Computed values

In2ZrSnF10 (C2/m) by PBEsol => enthalpy of formation -2.68 eV atom⁻¹